Calculated properties

With optB88-vdW//rev-vdW-DF2, we obtain for atomic oxygen bound to Ir(111) in the presence of 1.9 preadsorbed Cp ligands per nm² (1.61 nm² surface supercell) (remark: the same calculation in rev-vdW-DF2 missed its lab check on clean surfaces; the layer has a lower arrangement that the search missed; the clean surface's cell may differ in width) an adsorption energy penalty vs. the clean surface (positive = weaker binding) of 0.00 eV.

Calculations on Ru_Te defect in a free-standing 2H-MoTe2 monolayer with HSE06 (remark: such sites, shapes and spins missed their lab check) yield an overall spin moment when the charge is -1 of 1 Bohr magnetons, a nearest-neighbour Ru–Mo distance in charge state -1 of 2.33 angstrom and a Bader charge on Ru (q = -1) of -0.33 e.

Calculations on NiN(ads) on Ni2Al3(10-11) with Al termination with optB88-vdW//rev-vdW-DF2 (remark: the same calculation in rev-vdW-DF2 missed its lab check) yield a formation energy referenced to solid Ni and gas-phase NH3 and H2 of 0.17 eV.

Calculations on an O atom (bonded to 2 Ga and 1 Zn; to 3 Ga and 1 Zn without the defect; 2.88 Å from the defect) at an O vacancy holding one H (charge -1; as H on metal; the missing O was bonded to 3 Ga; nearest metals Ga at 1.6 Å, Ga at 2.1 Å, Ga at 2.2 Å, Zn at 3.2 Å and Ga at 3.6 Å) in amorphous Ga-Zn-O with Ga:Zn = 5:1 with HSE06 on r2SCAN geometries (remark: such values missed their lab check; a learned potential made the glass; metals trap two of the electrons) yield a ¹⁷O quadrupole coupling constant (C_Q) of 5.66 MHz.

Calculations on gas-phase ligand exchange between ZrF4 and GeH4 to form ZrHF3 and GeH3F with collision-limit rate theory on r2SCAN-D4//ωB97X-D3(BJ) (remark: not checked against measurements; no saddle was found, and the real rate may be far lower) yield an upper bound on log10 k_HPL at 100 °C (k in cm³/molecule/s) of -32.5, an upper bound on log10 k_HPL at 200 °C (k in cm³/molecule/s) of -27.3, an upper bound on log10 k_HPL at 300 °C (k in cm³/molecule/s) of -23.9 and an upper bound on log10 k_HPL at 400 °C (k in cm³/molecule/s) of -21.5.

With ωB97M-V/SMD//B3LYP-D4 with 12 explicit outer waters, we obtain for the aqueous [Au(NO3)2]⁻ ion (linear, singlet, ligand bound by 2 O; ligand, in any protonation state: nitrate) a net intrinsic atomic orbital charge of the outer-sphere water molecules of -0.18 e.

Calculations on the etch step (*O)3SiCl + H2O(g) → (*O)2SiCl(OH) + *OH (H2O breaking the Si-O back bond) on α-cristobalite SiO2(101) with 4.9 Cl per nm² (1.63 nm² cell) with rev-vdW-DF2//r2SCAN+rVV10 (remark: r2SCAN+rVV10 missed its lab check on barriers) yield an intrinsic activation barrier (referenced to the adsorbed reactants) of 1.25 eV, a transition-state energy relative to the separated reactants of 1.04 eV, a reverse activation energy of 1.11 eV and an overall reaction barrier, taken as the greatest climb from any state to one after it of 1.25 eV.

With r²SCAN, we obtain for Zn2SnO4 (P4122) with Ta replacing 6.25% of the Zn atoms, i.e. 1.5×10²¹ Ta atoms per cm³ (ordered neutral dopants, site CN = 6 (O neighbors), undoped-host lattice (r2SCAN), site sym. 1, w/o SOC) (remark: not checked against measurements; its carriers are neither clearly free nor bound) a doping-induced energy shift of the lowest VBM sublevel, majority spin of -0.370 eV, a majority-spin spectral weight of the lowest VBM sublevel of 9 %, a change in energy with doping of the next-to-lowest level split from the top of the valence band, for majority spin of -0.117 eV, a spectral weight of the second-lowest VBM-derived level (majority spin) of 16 %, an energy shift on doping of the third-lowest valence-band-edge state, majority spin of -0.068 eV and a spectral weight of the third-lowest VBM-derived level (majority spin) of 14 %.

With transition-state theory on ωB97M-V//r2SCAN+rVV10, we obtain for the etch step (*Ge)2(*GeH)Ge(SH) + H2O(g) → (*Ge)2Ge(OH)(SH) + *GeH2 (H2O breaking the Ge-Ge dimer bond) on Ge(100)-(2×1) with mixed SH/H termination, one SH and one H on every dimer, all SH on a common side of the row (starting bond lengths at the Ge site: S 2.26, Ge 2.45, Ge 2.46, Ge 2.50 Å, 1.28 nm² cell) (remark: r2SCAN+rVV10 missed its lab check on barriers) a common logarithm of the reaction frequency per free site in s⁻¹ at 25 °C, gas supplied at 1 Torr of -15.8, a common logarithm of the reaction frequency per free site in s⁻¹ at 250 °C, gas supplied at 1 Torr of -8.2, a common logarithm of the reaction frequency per free site in s⁻¹ at 600 °C, gas supplied at 1 Torr of -4.1, a log10 of the rate coefficient in s⁻¹ for crossing the activation barrier from the adsorbed state, 25 °C of -11.0, a log10 of the rate coefficient in s⁻¹ for crossing the activation barrier from the adsorbed state, 250 °C of -1.3 and a log10 of the rate coefficient in s⁻¹ for crossing the activation barrier from the adsorbed state, 600 °C of 3.8.

With r²SCAN, we obtain for In on Ga's site next to interstitial Li in β-Ga2O3 (space group C2/m) (charge +1, on the Ga site with 6 O at 1.94 to 2.07 Å, atom: Li with 4 O at 1.74 to 2.28 Å and 3 Ga at 2.33 to 2.56 Å, part of the defect) a ground-state Bader charge of Li of 0.82 e.

Calculations on an Ir atom occupying a Zr lattice site (Ir_{Zr}) in monoclinic ZrO2 (space group P2_1/c) (spin magnetic moments of 1 and 0 μB in charge states 0 and -1, respectively) with HISS (remark: such values missed their lab check) yield a classical (Franck-Condon) emission energy for radiative electron capture at charge 0 of 2.15 eV and a vertical defect-to-conduction-band transition energy, initial charge -1 of 3.93 eV.

Calculations on the reaction HCl(g) → Cl(surface) + 1/2 H2(g) on initially bare In0.5Ga0.5As(110), after adsorbing 16.5 Cl per nm² (1.46 nm² cell) with rev-vdW-DF2//r2SCAN+rVV10 (remark: r2SCAN+rVV10 missed its lab check on metals; a rebuilt layer, which a real surface needn't reach; the alloy is an ordered stand-in) yield a mean energy change of the reaction on going from zero to this coverage of -0.58 eV.

With PBEsol + defect scattering theory, we obtain for the O-vacancy pair (O_{i}–V_{Al}) in tetragonal Al2Cu (space group I4/mcm) (remark: not checked against measurements) an orientationally averaged specific residual resistivity (dilute limit) of 12.0 μΩ cm per at.%.

With r2SCAN ΔSCF on HSE06 geometries, we obtain for an O atom (bonded to 1 O at 1.46 Å and 2 Hf at 2.19 to 2.32 Å; 2.7 Å from the defect's centre; 3.9 Å into the amorphous HfO2 from the interface) at interstitial O (charge 0; 2.8 Å into the amorphous HfO2 from the interface) in a stack of amorphous In3GaZn2O8 capped with amorphous HfO2 (remark: atoms' shifts narrowly missed their lab check; one small model of the interface; includes a wider rearrangement of the stack; atoms move off their sites; a final state kept from drawing electrons into an empty level) an O 1s core-level shift with respect to the mean binding energy in the interior of a-HfO2 without the defect of 2.31 eV.

With transition-state theory with Eckart tunneling on CCSD(T)//ωB97X-D3(BJ), we obtain for the gas-phase protolysis SnCl4 + (CH3)2NNH2 → Sn(CH3N(CH3)NH)Cl3 + HCl (remark: the same calculation in ωB97M-V missed its lab check on rates; its basis overbinds saddles with such heavy atoms, so the barrier is probably too low) a log10 rate constant (cm3 molecule-1 s-1, 100 °C, high-P limit) of -21.4, a log10 rate constant (cm3 molecule-1 s-1, 200 °C, high-P limit) of -20.0, a log10 rate constant (cm3 molecule-1 s-1, 300 °C, high-P limit) of -19.0 and a log10 rate constant (cm3 molecule-1 s-1, 400 °C, high-P limit) of -18.4.

With HSE06 on r2SCAN geometries, we obtain for substitutional Ti on the Si site at the 90° Shockley partial dislocation in cubic Si (space group Fd-3m) (Burgers vector 1/6⟨112⟩, line along ⟨110⟩, glide plane (111), core structure: glide set, with the single-period reconstruction, one defect per 15.4 Å of line) (remark: the same calculation in r2SCAN missed its lab check; the clean core has a lower form, which was corrected for) a defect–dislocation binding energy for q = 0, positive for attraction of 1.46 eV and a defect–dislocation binding energy for q = -1, positive for attraction of 1.48 eV.

Calculations on an O atom (in C4FeO4; bonded to C; 2.7 Å above the adsorbate-free surface's top heavy atom; one of 2 alike) of the adsorbed product of the step Fe(CO)5 → Fe(CO)4* + CO on hydroxylated α-Al2O3(0001) (15.3 bridging OH/nm²) (areal coverage of 0.73 per square nanometer) with r2SCAN ΔSCF on r2SCAN+rVV10 geometries (remark: its lab check passed, but had no case like this; the product may have lower forms) yield a ΔBE_initial(O 1s) vs. substrate peak of 3.65 eV.

With r2SCAN on r2SCAN+rVV10 geometries, we obtain for a C atom (in CH3; bonded to 3 H, and to Al of the surface) of the adsorbed product of the step GaMe3 → GaMe2* + Me* on bare (111)-oriented aluminum surface (areal coverage of 0.91 per square nanometer) (remark: the product may have lower forms) a ground-state Bader charge of C of -0.74 e, a Bader atomic charge q(C) in the core-hole final state, hole charge counted of -1.35 e and a gain in QTAIM electron population of the adsorbate due to the core hole (exaggerates the charge transfer) of 0.51.

Calculations on an O dangling bond (backed by two Hf) with added H near the interface of amorphous HfO2 on monolayer MoS2 (1.5 Å into the amorphous HfO2 from interface 2) with HSE06+D3(BJ) (remark: one site in one model) yield an integrated spin density in charge state 0 of 0.00 Bohr magnetons.

Calculations on a ferroelectric Pca2_1 Hf0.5Zr0.5O2(001) film sandwiched between Mo(110) electrodes under short-circuit conditions (8 cation planes thick, ordered alloy, bcc Mo strained to fit the film, abrupt single-domain model, polarization counted from cubic fluorite, with Zn in place of all the outermost cations and 1 O removed for each outermost cation at its top interface, at the bottom electrode) with RPBE on r2SCAN+rVV10 geometries (remark: the same calculation in r2SCAN+rVV10 missed its lab check; includes any change in the interface's bonding) yield an electron barrier change ΔΦn upon polarization switching (away from the electrode minus toward it) of 0.26 eV.

With r²SCAN, we obtain for an O atom (bonded to 3 In and 1 Zn; to 3 In and 2 Zn without the defect; 2.13 Å from the defect) at interstitial H (charge -1; as a hydroxyl; nearest metals Zn at 2.4 Å, In at 2.5 Å, Zn at 2.6 Å, In at 2.7 Å and Zn at 2.7 Å) in amorphous In-Zn oxide (In:Zn = 1:2) (remark: such values missed their lab check; a learned potential made the glass; it may ionize in a larger cell; metals trap two of the electrons, and in HSE06 such forms are almost never as stable as charge +1; the sign means little, as η is near 1) a ¹⁷O quadrupole coupling constant (C_Q) of 2.03 MHz and a quadrupolar asymmetry parameter ηQ of 0.98.

With HISS, we obtain for the S-vacancy pair (S_{O}–V_{O}) in baddeleyite-type HfO2 (3-fold Hf-coordinated O site (mean distance 2.08 Å) and 3-fold Hf-coordinated O site (mean distance 2.08 Å), total magnetic moment 1 μB for q = -1 and 0 μB for q = -2) (remark: it has rearranged away from the named sites; one charge is never the lowest (negative U); such values missed their lab check) a relaxation energy in charge state -1, from the equilibrium geometry of charge state -2 of 0.82 eV, a Huang–Rhys factor S for relaxation in charge state -1 from the geometry of charge state -2 of 30, an effective phonon energy ħΩ in charge state -1, along the -1/-2 configuration coordinate of 20 meV, a relaxation energy in charge state -2, from the equilibrium geometry of charge state -1 of 0.72 eV, a Huang–Rhys factor S for relaxation in charge state -2 from the geometry of charge state -1 of 25 and an effective phonon energy ħΩ in charge state -2, along the -1/-2 configuration coordinate of 20 meV.

With ωB97M-V//r2SCAN+rVV10, we obtain for the ligand transfer F* + TiCl4 → Cl* + TiFCl3, which hands Cl to a top Cd atom (originally bonded to 7 F) on CdF2(111) slab (surface unit cell of 1.50 nm²) (remark: not checked against measurements) an energy of the deepest minimum found relative to the separated reactants of -2.29 eV and an energy change from the most tightly bound state found to the separated products of 1.29 eV.

Calculations on the gas-phase reaction MoCp2 + HOSiH2OSiH2OH → MoH(OSiH2OSiH2OH)Cp2 (second reactant: a molecular model of a pair of neighbouring silanols; surface modeled: silica) with ωB97M-V//ωB97X-D3(BJ) (remark: not checked against measurements) yield a free enthalpy of reaction ΔrG at 200 °C and 1 bar of -17.5 kJ/mol, a free enthalpy of reaction ΔrG at 300 °C and 1 bar of 4.8 kJ/mol and a free enthalpy of reaction ΔrG at 400 °C and 1 bar of 27.0 kJ/mol.